Computed values

Q: What does scalar-relativistic Hartree-Fock give for an isolated pair of neutral Cd and Sn atoms (lowest electronic state found, classical scattering by the repulsive part of the potential, by centre-of-mass energy) (remark: not checked against measurements)?
A: The momentum transfer cross-section σ$_{mt}$ at a collision energy of 100 eV is 5.50 Å², the momentum transfer cross-section σ$_{mt}$ at a collision energy of 300 eV is 3.60 Å², the momentum transfer cross-section σ$_{mt}$ at a collision energy of 1000 eV is 2.00 Å² and the momentum transfer cross-section σ$_{mt}$ at a collision energy of 3000 eV is 1.09 Å².

Q: What does scalar-relativistic PBE0 give for a free pair of neutral yttrium and barium atoms (lowest electronic state found, classical scattering by the repulsive part of the potential, by centre-of-mass energy) (remark: not checked against measurements)?
A: The momentum transfer cross-section σ$_{mt}$ at a collision energy of 100 eV is 5.93 Å², the momentum transfer cross-section σ$_{mt}$ at a collision energy of 300 eV is 3.63 Å², the momentum transfer cross-section σ$_{mt}$ at a collision energy of 1000 eV is 1.92 Å² and the momentum transfer cross-section σ$_{mt}$ at a collision energy of 3000 eV is 1.03 Å².

Q: What does scalar-relativistic PBE0 give for a free pair of neutral vanadium and hafnium atoms (lowest electronic state found, classical scattering by the repulsive part of the potential, by centre-of-mass energy) (remark: not checked against measurements)?
A: The momentum transfer cross-section σ$_{mt}$ at a collision energy of 100 eV is 3.91 Å², the momentum transfer cross-section σ$_{mt}$ at a collision energy of 300 eV is 2.55 Å², the momentum transfer cross-section σ$_{mt}$ at a collision energy of 1000 eV is 1.47 Å² and the momentum transfer cross-section σ$_{mt}$ at a collision energy of 3000 eV is 0.792 Å².

Task: estimate the scalar-relativistic LDA result for a free pair of neutral calcium and technetium atoms (lowest electronic state found, classical scattering by the repulsive part of the potential, by centre-of-mass energy) (remark: not checked against measurements).
Answer: momentum transfer cross-section σ$_{mt}$ at a collision energy of 100 eV 3.78 Å², momentum transfer cross-section σ$_{mt}$ at a collision energy of 300 eV 2.39 Å², momentum transfer cross-section σ$_{mt}$ at a collision energy of 1000 eV 1.30 Å² and momentum transfer cross-section σ$_{mt}$ at a collision energy of 3000 eV 0.644 Å²

Task: estimate the scalar-relativistic LDA result for a free pair of neutral hydrogen and lanthanum atoms (lowest electronic state found, classical scattering by the repulsive part of the potential, by centre-of-mass energy) (remark: not checked against measurements).
Answer: momentum transfer cross-section σ$_{mt}$ at a collision energy of 100 eV 1.34 Å², momentum transfer cross-section σ$_{mt}$ at a collision energy of 300 eV 0.613 Å², momentum transfer cross-section σ$_{mt}$ at a collision energy of 1000 eV 0.223 Å² and momentum transfer cross-section σ$_{mt}$ at a collision energy of 3000 eV 0.0737 Å²

Q: What does scalar-relativistic Hartree-Fock give for a free pair of neutral vanadium and gold atoms (lowest electronic state found, classical scattering by the repulsive part of the potential, by centre-of-mass energy) (remark: not checked against measurements)?
A: The momentum transfer cross-section σ$_{mt}$ at a collision energy of 100 eV is 4.44 Å², the momentum transfer cross-section σ$_{mt}$ at a collision energy of 300 eV is 2.79 Å², the momentum transfer cross-section σ$_{mt}$ at a collision energy of 1000 eV is 1.58 Å² and the momentum transfer cross-section σ$_{mt}$ at a collision energy of 3000 eV is 0.858 Å².

Q: What does scalar-relativistic MP2 give for a free pair of neutral germanium and tantalum atoms (lowest electronic state found, classical scattering by the repulsive part of the potential, by centre-of-mass energy) (remark: not checked against measurements)?
A: The momentum transfer cross-section σ$_{mt}$ at a collision energy of 100 eV is 4.53 Å².

Q: What does scalar-relativistic MP2 give for a free pair of neutral bromine and thallium atoms (lowest electronic state found, classical scattering by the repulsive part of the potential, by centre-of-mass energy) (remark: not checked against measurements)?
A: The momentum transfer cross-section σ$_{mt}$ at a collision energy of 100 eV is 5.22 Å², the momentum transfer cross-section σ$_{mt}$ at a collision energy of 300 eV is 3.37 Å², the momentum transfer cross-section σ$_{mt}$ at a collision energy of 1000 eV is 1.93 Å² and the momentum transfer cross-section σ$_{mt}$ at a collision energy of 3000 eV is 1.05 Å².

Task: estimate the scalar-relativistic MP2 result for a free pair of neutral carbon and nitrogen atoms (lowest electronic state found, classical scattering by the repulsive part of the potential, by centre-of-mass energy) (remark: not checked against measurements).
Answer: momentum transfer cross-section σ$_{mt}$ at a collision energy of 100 eV 1.13 Å², momentum transfer cross-section σ$_{mt}$ at a collision energy of 300 eV 0.580 Å², momentum transfer cross-section σ$_{mt}$ at a collision energy of 1000 eV 0.204 Å² and momentum transfer cross-section σ$_{mt}$ at a collision energy of 3000 eV 0.0664 Å²

Q: What does scalar-relativistic PBE0 give for a free pair of neutral bromine and tantalum atoms (lowest electronic state found, classical scattering by the repulsive part of the potential, by centre-of-mass energy) (remark: not checked against measurements)?
A: The momentum transfer cross-section σ$_{mt}$ at a collision energy of 100 eV is 4.92 Å², the momentum transfer cross-section σ$_{mt}$ at a collision energy of 300 eV is 3.12 Å², the momentum transfer cross-section σ$_{mt}$ at a collision energy of 1000 eV is 1.74 Å² and the momentum transfer cross-section σ$_{mt}$ at a collision energy of 3000 eV is 0.975 Å².

Task: estimate the scalar-relativistic r2SCAN result for a free pair of neutral sulfur and tellurium atoms (lowest electronic state found, classical scattering by the repulsive part of the potential, by centre-of-mass energy) (remark: not checked against measurements; the basis may hold a barely bound electron too tightly).
Answer: momentum transfer cross-section σ$_{mt}$ at a collision energy of 3000 eV 0.645 Å²

Q: What does scalar-relativistic CCSD(T) give for a free pair of neutral iron and palladium atoms (lowest electronic state found, classical scattering by the repulsive part of the potential, by centre-of-mass energy) (remark: not checked against measurements; less sure, as one determinant describes the pair poorly)?
A: The momentum transfer cross-section σ$_{mt}$ at a collision energy of 100 eV is 3.87 Å², the momentum transfer cross-section σ$_{mt}$ at a collision energy of 300 eV is 2.44 Å², the momentum transfer cross-section σ$_{mt}$ at a collision energy of 1000 eV is 1.38 Å² and the momentum transfer cross-section σ$_{mt}$ at a collision energy of 3000 eV is 0.746 Å².

Task: estimate the scalar-relativistic CCSD(T) result for an isolated pair of neutral Sr and Bi atoms (lowest electronic state found, classical scattering by the repulsive part of the potential, by centre-of-mass energy) (remark: not checked against measurements; less sure, as one determinant describes the pair poorly).
Answer: momentum transfer cross-section σ$_{mt}$ at a collision energy of 100 eV 6.00 Å², momentum transfer cross-section σ$_{mt}$ at a collision energy of 300 eV 3.72 Å², momentum transfer cross-section σ$_{mt}$ at a collision energy of 1000 eV 2.08 Å² and momentum transfer cross-section σ$_{mt}$ at a collision energy of 3000 eV 1.13 Å²

Task: estimate the scalar-relativistic LDA result for a free pair of neutral sulfur and tantalum atoms (lowest electronic state found, classical scattering by the repulsive part of the potential, by centre-of-mass energy) (remark: not checked against measurements).
Answer: momentum transfer cross-section σ$_{mt}$ at a collision energy of 100 eV 3.96 Å², momentum transfer cross-section σ$_{mt}$ at a collision energy of 300 eV 2.47 Å², momentum transfer cross-section σ$_{mt}$ at a collision energy of 1000 eV 1.31 Å² and momentum transfer cross-section σ$_{mt}$ at a collision energy of 3000 eV 0.676 Å²

Task: estimate the scalar-relativistic r2SCAN result for an isolated pair of neutral Be and La atoms (lowest electronic state found, classical scattering by the repulsive part of the potential, by centre-of-mass energy) (remark: not checked against measurements).
Answer: momentum transfer cross-section σ$_{mt}$ at a collision energy of 100 eV 2.72 Å², momentum transfer cross-section σ$_{mt}$ at a collision energy of 300 eV 1.44 Å², momentum transfer cross-section σ$_{mt}$ at a collision energy of 1000 eV 0.637 Å² and momentum transfer cross-section σ$_{mt}$ at a collision energy of 3000 eV 0.262 Å²

Q: What does scalar-relativistic CCSD(T) give for a free pair of neutral beryllium and copper atoms (lowest electronic state found, classical scattering by the repulsive part of the potential, by centre-of-mass energy) (remark: not checked against measurements)?
A: The momentum transfer cross-section σ$_{mt}$ at a collision energy of 100 eV is 1.69 Å², the momentum transfer cross-section σ$_{mt}$ at a collision energy of 300 eV is 0.917 Å², the momentum transfer cross-section σ$_{mt}$ at a collision energy of 1000 eV is 0.384 Å² and the momentum transfer cross-section σ$_{mt}$ at a collision energy of 3000 eV is 0.153 Å².